With MACE-MPA-0 (machine-learned potential), we obtain for TiHf₃Mo₂C₃ in #156 (remark: without LO-TO splitting) a highest optical phonon frequency at Γ of 482 cm^-1.
With r2SCAN, we obtain for Mg2Ge4Te2SSe3 in Cm a me* of 0.28 m_e.
Calculations on LaGaSiN in #129 with PBEsol yield a heat of formation of -0.74 eV per atom.
Calculations on Mg3ZnO4 in Pmmm with r2SCAN yield a unit cell dimension a of 2.985 Å, a lattice parameter b of 4.213 Å, a length of lattice vector c of 5.963 Å, a calculated density of 4.479 g/cm3 and an average distance from each atom to its closest neighbor of 2.098 Å.
With HSE06, we obtain for Y₂ZrScP₂ in #71 (-1.6% isotropic strain within the (001) plane) a lowest optical-branch frequency at the BZ center (negative for an imaginary mode) of 121.3 cm^-1.
Calculations on Cs2KRbPt2C4 in Cm (-1% biaxial strain in the (010) plane) with PBEsol (remark: without LO-TO splitting) yield a highest optical phonon frequency at Γ of 1844 cm^-1.
Calculations on In₅GaSe₃S₃ in #156 with HSE06+D3(BJ) yield a bulk elastic modulus of 35 GPa.
With PBEsol, we obtain for Be4SO3 in Amm2 (-2% biaxial strain in the (001) plane) a static relative permittivity of 8.9.